According to rev-vdW-DF2 on r2SCAN+rVV10 geometries, one Kr atom in carbon-doped oxide (SiCOH) with two CH3 for every three Si (amorphous Si27C18O45H54 model) (remark: not checked against measurements; the glass is a bond-switching model) has a solution energy E_sol at the lowest-energy site (gas-phase reference, negative = bound, median over 5 simulation cells) of -0.24 eV.
According to r2SCAN on r2SCAN+rVV10 geometries, one NH3 molecule in densified amorphous SiO2 (remark: not checked against measurements; the glass is a bond-switching model) has a solution energy E_sol at the lowest-energy site (gas-phase reference, negative = bound, median over 5 simulation cells) of -0.35 eV.